In the lab, BN (cubic) shows a static permittivity of 7.1 (polycrystal, 298 K, hot-pressed compact of crystallites, infrared reflectivity oscillator analysis). When w-BN is calculated with DFT (PBEsol), the ε(0) is 7.